DFT results

r2SCAN gives an O atom (bonded to 2 Ga and 2 Zn; 3.87 Å from the defect) at an O vacancy (charge +2; the missing O was bonded to 1 Ga and 3 Zn; nearest metals Zn at 1.8 Å, Ga at 2.0 Å, Zn at 2.8 Å, Zn at 2.8 Å and In at 3.5 Å) in amorphous InGaZnO4 of low density (5.24 g/cm³) (remark: such values missed their lab check; a learned potential made the glass; includes a lasting rearrangement of the glass) a ¹⁷O NMR quadrupolar coupling parameter C_Q of 2.68 MHz and an electric field gradient asymmetry parameter of 0.62.